compound & case & functional & remark & result \\
\hline
aqueous H₂O₂/NH₃ oxidation of the edge SiH₂-Si bond on an H-terminated Si10 cage representing Si(100) & 3 more explicit waters, c(etchant) = 1 mol/L, etchant preassembled, oxidation in multiple steps & LC-ωPBE-D3(BJ)/SMD//B3LYP-D4 & this method missed its lab check & ΔG(separated reactants → reactant complex) at 25 °C 23.7 kJ mol⁻¹; free energy of the Si–O bond-forming transition state TS1 relative to the isolated reactants at 25 °C 61.0 kJ mol⁻¹; ΔG_IM relative to the sum of the isolated reactants (adduct intermediate, T = 25 °C) 54.1 kJ mol⁻¹; Gibbs energy at 25 °C of the second activated complex (formation of Si–O, scission of Si–Si and O–O, transfer of hydrogen) taking the separated reactants as zero 109.8 kJ mol⁻¹; Gibbs free energy of the product complex relative to the separated reactants at 25 °C -418.9 kJ mol⁻¹ \\
Ga(OH)₂(H₂O)-OIn(OH)₂(H₂O) + H₃PO₄ reaction in water (Ga-O cleavage, cluster model of In, Ga, Zn or Sn oxide, e.g. IGZO, ITO) & 3 added explicit waters, c(etchant) = 1 mol/L, via initial addition of the new group to the metal & LC-ωPBE-D3(BJ)/SMD//B3LYP-D4 & this method missed its lab check; includes the metal's uptake of water; the metal may hold too few waters; forms with a further bridge, which can be much lower, were left out & ΔG(separated reactants → reactant complex) at 25 °C -76.6 kJ mol⁻¹; ΔG‡(TS1) vs. separated reactants (Ga–O formation + H transfer, 25 °C) -63.7 kJ mol⁻¹; intermediate free energy referenced to the free reactants (bond not yet broken, entering group other than water bonded to the metal, 25 °C) -90.6 kJ mol⁻¹; ΔG(isolated reactants → transition state 2) for cleavage of the Ga–O bond at 25 °C -44.5 kJ mol⁻¹; Gibbs free energy of the product complex relative to the separated reactants at 25 °C -77.8 kJ mol⁻¹ \\
splitting of Si(OH)₂F-OSi(OH)₃ (model cluster for SiO₂) at its Si–O bond by the HF₂⁻ anion together with the NH₄⁺ cation in aqueous medium & 1 M pre-complexed etchant, +3 explicit H2O, associative route & ωB97M-V/SMD//B3LYP-D4 & this method missed its lab check & ΔG(separated reactants → reactant complex) at 25 °C 6.0 kJ mol⁻¹ \\
aqueous cleavage of the Si-O bond of Si(OSiH3)2(SiH3)-OSiH3 (a cluster model of silicon's native oxide) by H3PO4 & 3 extra explicit H2O, [etchant] = 1 M, associative pathway & r2SCAN-D4/SMD//B3LYP-D4 & this method missed its lab check & ΔG(separated reactants → reactant complex) at 25 °C 30.2 kJ mol⁻¹; free energy of the Si–O bond-forming transition state TS1 relative to the isolated reactants at 25 °C 72.9 kJ mol⁻¹; ΔG_IM relative to the sum of the isolated reactants (adduct intermediate, T = 25 °C) 70.6 kJ mol⁻¹; Gibbs free energy of the product complex relative to the separated reactants at 25 °C 29.8 kJ mol⁻¹ \\